DFT results

orthorhombic TaWMo4CoIr [Pmm2, no. 25] was studied in MACE-MPA-0 (machine-learned potential), where its Hill shear modulus equals 84.44 GPa, its Hill Young's modulus E_H equals 228.9 GPa, its polycrystalline Poisson's ratio ν (Hill average) equals 0.355, its polycrystalline longitudinal sound velocity equals 5.268 km s⁻¹, its transverse wave speed c_T in a polycrystalline solid equals 2.495 km s⁻¹ and its Debye characteristic temperature from elastic data equals 336.7 K.
NbAgCu4 [F-43m] was studied in PET-OMat-S (machine-learned potential), where its Hill shear modulus equals 62.90 GPa, its Hill Young's modulus E_H equals 165.0 GPa, its elastic stiffness constant C11 equals 211.0 GPa, its elastic stiffness constant C12 equals 113.6 GPa, its elastic stiffness constant C44 equals 74.68 GPa and its polycrystalline Poisson's ratio ν (Hill average) equals 0.312.
rhombohedral MgSc4Ag2Zn [R-3m, no. 166] was studied in PET-OMat-S (machine-learned potential), where its Hill shear modulus equals 28.93 GPa, its Hill Young's modulus E_H equals 75.97 GPa, its elastic stiffness constant C11 equals 115.7 GPa, its elastic stiffness constant C12 equals 50.03 GPa, its elastic stiffness constant C13 equals 37.53 GPa and its elastic stiffness constant C33 equals 128.0 GPa.
Within PET-OMat-S (machine-learned potential), rhombohedral CoCr2TiSe6 [R3, no. 146] is found to have a Hill shear modulus of 37.20 GPa, a Hill Young's modulus E_H of 95.02 GPa, an elastic stiffness constant C11 of 112.3 GPa, an elastic stiffness constant C12 of 51.89 GPa, an elastic stiffness constant C13 of 51.30 GPa and an elastic stiffness constant C33 of 106.5 GPa.
Within PET-OMat-S (machine-learned potential), tetragonal Mn2FeGaN [P4/mmm, no. 123] (remark: doubtful: it relaxed to a cell whose proportions differ from the given one's by over 8%) is found to have a Hill shear modulus of 66.00 GPa, a Hill Young's modulus E_H of 165.9 GPa, an elastic stiffness constant C11 of 216.3 GPa, an elastic stiffness constant C12 of 56.74 GPa, an elastic stiffness constant C13 of 61.46 GPa and an elastic stiffness constant C33 of 231.2 GPa.
Within MACE-MPA-0 (machine-learned potential), tetragonal CoCu3Pt4 [P4/mmm, no. 123] is found to have a Hill shear modulus of 75.61 GPa, a Hill Young's modulus E_H of 200.4 GPa, an elastic stiffness constant C11 of 328.7 GPa, an elastic stiffness constant C12 of 92.41 GPa, an elastic stiffness constant C13 of 161.1 GPa and an elastic stiffness constant C33 of 235.2 GPa.
delafossite silver indium oxide [R-3m, no. 166] was studied in SevenNet-l3i5 (machine-learned potential), where its Hill shear modulus equals 28.39 GPa, its Hill Young's modulus E_H equals 78.47 GPa, its elastic stiffness constant C11 equals 152.1 GPa, its elastic stiffness constant C12 equals 71.04 GPa, its elastic stiffness constant C13 equals 78.46 GPa and its elastic stiffness constant C33 equals 275.3 GPa.
CsGeSb [P63mc] (on the lattice of CsSnSb) was studied in MACE-MPA-0 (machine-learned potential), where its Hill shear modulus equals 8.27 GPa, its Hill Young's modulus E_H equals 17.69 GPa, its elastic stiffness constant C11 equals 14.55 GPa, its elastic stiffness constant C12 equals -1.68 GPa, its elastic stiffness constant C13 equals 2.85 GPa and its elastic stiffness constant C33 equals 31.98 GPa.
Within DFT-r2SCAN, NaCl-type lanthanum nitride is found to have a Hill shear modulus of 71.75 GPa, a Hill Young's modulus E_H of 182.1 GPa, an elastic stiffness constant C11 of 222.0 GPa, an elastic stiffness constant C12 of 85.90 GPa and an elastic stiffness constant C44 of 74.34 GPa.
rhombohedral HfZr3S6Se2 [R-3m, no. 166] (on the lattice of TiZr3S6Se2) was studied in MACE-MPA-0+D3(BJ) (machine-learned potential), where its Hill shear modulus equals 28.39 GPa, its Hill Young's modulus E_H equals 72.83 GPa, its elastic stiffness constant C11 equals 91.58 GPa, its elastic stiffness constant C12 equals 32.78 GPa, its elastic stiffness constant C13 equals 36.17 GPa and its elastic stiffness constant C33 equals 112.7 GPa.
Within PET-MAD-S 1.6 (machine-learned potential), YZnIn [P-6m2] is found to have a Hill shear modulus of 46.65 GPa, a Hill Young's modulus E_H of 112.6 GPa, an energy relative to the C2/m phase of 9.84 meV atom⁻¹, a polycrystalline Poisson's ratio ν (Hill average) of 0.207, a polycrystalline longitudinal sound velocity of 4.373 km s⁻¹ and a transverse wave speed c_T in a polycrystalline solid of 2.658 km s⁻¹.
TaTi2W3Al2 [C2] was studied in PET-OMat-S (machine-learned potential), where its Hill shear modulus equals 71.69 GPa, its Hill Young's modulus E_H equals 189.5 GPa, its polycrystalline Poisson's ratio ν (Hill average) equals 0.321, its polycrystalline longitudinal sound velocity equals 4.907 km s⁻¹, its transverse wave speed c_T in a polycrystalline solid equals 2.518 km s⁻¹ and its Debye characteristic temperature from elastic data equals 331.9 K.